formula, symmetry, method, Debye temperature ΘD from the average sound velocity [K]
Pb6S5Te, C2/m, PBEsol, 214.2